Simulation summary

At the PBEsol ΔSCF on r2SCAN+rVV10 geometries level, a Cl atom (bonded to P and In of the surface) of reacted ClF3 (split into Cl (on In and P), 2 × F (on In) and F (on P)) on pristine InP (110) facet (coverage 0.68 per nm²) (remark: its lab check passed, but had no case like this; other products may be lower) shows an E_B(Cl 2p3/2) (adsorbate-free surface E_vac = 0, calibrated to one experimental line) of 204.81 eV.